{"formula": "Mo at the Σ11 (113) symmetric tilt boundary about [11̄0] in fcc Cu", "case": "substituting for Cu, 3.14 solute atoms per nm²", "xc": "PBEsol", "remark": "the functionals differ on the solute's moment", "local magnetic moment on the Mo solute [μB]": 0.00}